Calculated properties

| crystal | space group | case | method | remark | result |
|---|---|---|---|---|---|
| bare Ru(0001) | - | reaction MoCp2H2 → C10H11Mo* + H* (by C-H scission; MoCp2H2 = bis(cyclopentadienyl)dihydridomolybdenum), 1.01 nm² cell | optB88-vdW//r2SCAN+rVV10 | not checked against measurements | reaction energy (from the separated reactants to the adsorbed products) -3.24 eV |
| gaseous RhFCl⁻ | - | triplet, anion of: chlorofluororhodium | PBE0-D3(BJ)//ωB97X-D3(BJ) | the singlet is spin-contaminated, so the true gap is probably about twice this | electronic energy of the singlet relative to the triplet 0.42 eV |
| (101)-oriented α-cristobalite SiO2 with 4.9 single surface silanol groups per square nanometer | - | etch step (*O)3Ti(OH) + HF(g) + H2O(g) → (*O)3TiF + H2O(g) + H2O(g) (HF replacing OH, with H2O as the proton's relay; Ti in place of the reacting Si atom), computational cell spanning 1.63 nm² in the surface plane | r2SCAN+rVV10 | the saddle covers only a later part of the step | change in the cell's outward dipole (at the transition state, from the surface before the step) -0.03 e Å |
| Sb_Se in free-standing monolayer 2H-WSe2 | - | - | rev-vdW-DF2 | such values missed their lab check | transition level above valence band (+1/0) -0.25 eV; transition level below conduction band (+1/0) 1.85 eV; transition level relative to the vacuum level (+1/0) -5.56 eV; transition level above valence band (0/-1) 0.52 eV; transition level below conduction band (0/-1) 1.08 eV; transition level relative to the vacuum level (0/-1) -4.79 eV |
| the reaction HCHO* → CH2* + O* on Si-terminated Mo5Si3(110) | - | - | rev-vdW-DF2 | not checked against measurements | reaction energy (each species adsorbed separately) -0.98 eV |
| electron-impact cracking of MoF3Cl gas to MoF2Cl⁺ + F + 2e⁻ | - | - | B2GP-PLYP-D3(BJ)//ωB97X-D3(BJ) | not checked against measurements | thermochemical threshold energy at 0 K 13.75 eV |
| S substituting for Mo at the coincidence interface of tetragonal MoSi2(110) with two sheets of graphene | - | substituting for Mo 0.4 Å from the interface plane, one solute atom per 0.71 nm², matched at 4:13 surface cells, rotated by 13.9°, graphene strained by 2.1% and 1.8% | r2SCAN+rVV10 | not checked against measurements; an idealized interface, with no sites tried inside the graphene; the solute relaxes over 1 Å off that site | segregation energy from a substitutional site in bulk MoSi2 (negative if bound) -4.79 eV |
| electron-impact cracking of PtO3 gas to PtO2⁺ + O + 2e⁻ | - | - | CCSD(T)//ωB97X-D3(BJ) | not checked against measurements; a large triples correction | thermochemical threshold energy at 0 K 14.10 eV |
| thermal ALD of Mo on Mo(110) from MoCl4, then (CH3)3CNH2 | - | doses: 10 Pa for 2 s then 100 Pa for 10 s, with 5 s purges | a mean-field microkinetic model on r2SCAN+rVV10//rev-vdW-DF2 (worse than guessing on published processes) | this model missed its lab check; no growth of Mo, with solid MoCl2 favoured; that may be false, as this functional puts deposition too far uphill | net Mo growth per cycle (400 °C) 0.00 atoms/nm² |
| clean Si(100)-p(2×2) surface with asymmetric dimers | - | surface Si atom (bonded to 3 Si, and to N of the adsorbate; 0.4 Å below the adsorbate-free surface's top heavy atom; one of 2 alike) beside intact adsorbed ZrCp(NMe2)3, adsorption density 0.85 nm⁻² | r2SCAN on r2SCAN+rVV10 geometries | partly dissociated, with a bond stretched by over 18% | Bader charge of Si (ground state) 0.37 e; Bader charge of Si (with the core hole, counting its charge) -0.54 e |
| bare bixbyite Y2O3(111) | - | ligand transfer O* + SOCl2 → O-SOCl* + Cl*, which hands Cl to a top Y atom (originally bonded to 5 O), 1.94 nm² cell | ωB97M-V//r2SCAN+rVV10 | not checked against measurements; the ligand ends on another atom | reaction energy (from the separated reactants to the product, at the best site found) -4.32 eV |
| OH-terminated MgO(111) with a bridging OH density of 13.1 nm⁻² | - | Cl atom (bonded to Ti; accepting an H bond from O; one of 4 alike) of intact adsorbed TiCl4, adsorption density 1.09 nm⁻² | PBEsol ΔSCF on r2SCAN+rVV10 geometries | not checked against measurements; a bond of the surface opens | core-level Cl 2p3/2 binding-energy shift (relative to Cl bonded to Ti in gaseous TiCl4) -4.95 eV |
| gas-phase dissociative ionization e⁻ + MoOCl(NMe2) → MoOCl⁺ + NMe2 + 2 e⁻ | - | - | ωB97M-V//ωB97X-D3(BJ) | not checked against measurements; a ground state's spin is unsure | thermochemical threshold energy at 0 K 11.57 eV |
| bare Cu(111) | - | reaction HfCpCl3 → HfCl3* + C5H5* (HfCpCl3 = trichloro(cyclopentadienyl)hafnium) at a full inhibitor layer of acetylacetone (enol) (bound by Hacac → C5H7O2* + ½ H2; 2.7 per nm²), 1.48 nm² cell | rev-vdW-DF2//r2SCAN+rVV10 | not checked against measurements; includes a rearrangement of the surface; the inhibitors move aside, over an unknown barrier | reaction energy (from the separated reactants to the adsorbed products) -1.10 eV |
| amorphous indium gallium zinc oxide with an atomic ratio of In:Ga:Zn = 4:2:3 | - | In atom (bonded to 6 O; 2.61 Å from the defect) at interstitial H (charge -1; as a hydroxyl; nearest metals In at 2.6 Å, In at 2.7 Å, In at 3.0 Å, Zn at 3.0 Å and In at 3.2 Å) | r2SCAN meta-GGA | such values missed their lab check, which had only other elements; a learned potential made the glass; metals trap two of the electrons, and in HSE06 such forms are almost never as stable as charge +1 | quadrupole coupling C_Q of ¹¹⁵In 162 MHz; field-gradient asymmetry η 0.58 |
| ZnO (P63mc) with H on 6.25% of the O sites (2.6×10²¹ cm⁻³) | - | periodic array of neutral dopants, at the undoped r2SCAN lattice, site symmetry 3m, no spin-orbit coupling | HSE06 on r2SCAN geometries | not checked against measurements; another form is close in energy, and other methods may prefer it | Fermi level above the conduction band edge (undoped host with as many electrons in rigid bands) 1.760 eV; density of states at the Fermi level (undoped host with as many electrons in rigid bands) 3.1e+21 per eV per cm³ |
| FE Hf0.5Zr0.5O2(111) (Pca2_1) between (111)-oriented vanadium plates with no voltage across them | - | 6 cation planes thick, ordered alloy, bcc V strained to fit the film, abrupt single-domain model, polarization counted from cubic fluorite, planes counted from the interface that the polarization points away from | r2SCAN+rVV10 | not checked against measurements; an electrode reconstructed | out-of-plane polar cation-anion offset in cation plane 1 0.18 Å; out-of-plane polar cation-anion offset in cation plane 2 0.18 Å; out-of-plane polar cation-anion offset in cation plane 3 0.18 Å; out-of-plane polar cation-anion offset in cation plane 4 0.18 Å; out-of-plane polar cation-anion offset in cation plane 5 0.17 Å; out-of-plane polar cation-anion offset in cation plane 6 0.17 Å |
| monoclinic (P21/c) ZrO2 with Al on 6.25% of the cation sites, compensating vacancies on 1.56% of the O sites and uncompensated vacancies on 1.56% of the O sites | - | stress-free, one quasi-random Zr30Al2O62 cell | r2SCAN+rVV10 | not checked against measurements | Hill bulk modulus 175 GPa; Hill shear modulus 85 GPa |
| adsorbed Cl atom on the bare (100) surface of nickel | - | 1.04/nm² coverage | vdW-DF2 | - | shortest bond from adsorbate Cl to surface Ni 2.50 Å |
| initial complex formed between TaCl5 and H2O2 in the gas phase before protolytic cleavage to Ta(OOH)Cl4 and HCl | - | singlet state | PBE0-D3(BJ)//ωB97X-D3(BJ) | not checked against measurements | enthalpy at 298 K relative to the separated reactants -62.7 kJ/mol |
| reaction Co(tmeda)Cl* → Co(tmeda)* + Cl* on Al/Co-terminated CoAl(110) | - | tmeda: tetramethylethylenediamine | rev-vdW-DF2 | this method puts whole depositions too far uphill | reaction energy (each species adsorbed separately) -0.73 eV |
| gaseous Zn(vinyl)2 | - | name: divinylzinc | PBE0-D3(BJ)//ωB97X-D3(BJ) | not checked against measurements; the ion is at best metastable | adiabatic electron affinity -0.28 eV; anion vertical detachment energy 0.50 eV |
| polar orthorhombic ZrO2 (space group Pca2_1) with 12.5% of the cations replaced by Ga and 6.25% of the anions replaced by F | - | unstressed, one Zr28Ga4O60F4 SQS, uniform polarization inversion, polar → tetragonal → reversed polar | r2SCAN+rVV10 | - | volume per cation site (at the transition state) 33.96 Å³; calculated band gap (at the transition state) 4.46 eV |
| substitutional N2 on the S site in a freestanding 2H-WS2 monolayer | - | - | r2SCAN+rVV10 | the same atoms are lower as another defect; not checked against measurements | formation energy when neutral (from N2 gas and α-S) 3.34 eV |
| amorphous InGaO_x (In/Ga = 1/1) | - | O atom (bonded to 1 In and 2 Ga; 3.15 Å from the defect) at interstitial H (charge +1; as a hydroxyl; nearest metals Ga at 2.4 Å, In at 2.7 Å, In at 2.8 Å, Ga at 3.1 Å and Ga at 3.3 Å) | r2SCAN meta-GGA | such values missed their lab check; a learned potential made the glass | quadrupole coupling C_Q of ¹⁷O 5.55 MHz; field-gradient asymmetry η 0.22 |
| IGZO (InGaZnO4) | No. 10 | V_{O}–Zn_{Ga} complex, cation-ordered structure, O site coordinated by 2 Ga + 2 Zn (mean distance 1.99 Å), total magnetic moment 1 μB for q = 0 and 0 μB for q = -1 | DD-r2SCAN | one charge is never the lowest (negative U); such barriers missed their lab check, and real ones can be far lower | classical capture barrier from the configuration-coordinate curves (electron capture at charge 0) 0.08 eV; Marcus capture barrier (electron capture at charge 0) 0.08 eV; classical capture barrier from the configuration-coordinate curves (hole capture at charge -1) 1.28 eV; Marcus capture barrier (hole capture at charge -1) 1.30 eV |
| clean Si(001)-2×1, with one Ga atom in the nearest like top site that isn't bonded to the site | - | reaction Si2H6(g) → Si2H5* + H* (dissociative adsorption) at the two atoms of one dimer (bare Si and bare Si), 2.36 nm² cell | r2SCAN+rVV10 | this method missed its lab check on barriers | activation barrier (from the adsorbed state) 0.17 eV; transition-state energy (relative to the separated reactants) -0.41 eV; reverse barrier 2.17 eV; overall barrier (largest rise from any state to a later one) 0.17 eV |
| monoclinic HfO2 | P21/c | Ti on Hf's site next to a vacancy of O, charge 0, spin 1, on the O site with 3 Hf at a mean 2.08 Å, about C1 symmetry, nucleus: Hf with 7 O at 2.06 to 2.26 Å, 3.33 Å from the atom with the most spin | DD-PBE0 on HSE06 geometries | hardly checked against measurements for such a metal; the isotropic part lacks core polarization | isotropic ¹⁷⁷Hf hyperfine coupling a 7.26 MHz; axial ¹⁷⁷Hf hyperfine coupling b (A∥ = a + 2b) -0.20 MHz |
| migration of atomic oxygen out toward the Al-terminated (001) face of θ-phase CuAl2 | - | least tightly bound of 7 adsorbed O per cell (9.6 per nm²), returning to its most stable surface site from its most stable site up to 2.15 Å below, with the others kept on the surface | BEEF-vdW + harmonic transition-state theory on rescaled rev-vdW-DF2 geometries and vibrations | not checked against measurements; the layer reconstructs the surface, and other reconstructions may be lower; a host atom moved far off its site; a whole plane shifted sideways, so it may depend on the slab's size | log10 of the rate constant in s⁻¹ (200 °C) 3.9; log10 of the rate constant in s⁻¹ (300 °C) 5.5; log10 of the rate constant in s⁻¹ (400 °C) 6.6 |
| aluminum interstitial in hydrogenated SiCN glass, 21 at.% hydrogen | - | total charge +1, E_F halfway between the band edges, sample mean over cells with the metal at each cell's lowest-energy site | HSE06 on r2SCAN geometries | not checked against measurements; the glass is a bond-switching model; the guest binds to a flaw of the glass in some cells; the glass settled further in some cells | solution energy (against a free Al atom) -5.17 eV |
| wurtzite gallium nitride | - | V_{Ga}–B_{Ga} complex, spin state with total moment 3 μB for defect charge 0 and 2 μB for defect charge -1, metastable form of the defect at charge -1 | r2SCAN meta-GGA | the spin is unsure; such energies were too low in their lab check | vertical emission energy if radiative (electron capture at charge 0) 1.02 eV; vertical photoionization energy (electron release from charge -1) 1.73 eV; vertical emission energy if radiative (hole capture at charge -1) 0.63 eV; vertical photoionization energy (hole release from charge 0) 1.35 eV |
| amorphous gallium-zinc oxide with a cation ratio of Ga:Zn = 1:5 | - | - | r2SCAN meta-GGA | a learned potential made the glass | electronic dielectric constant 3.99; density 5.27 g/cm³ |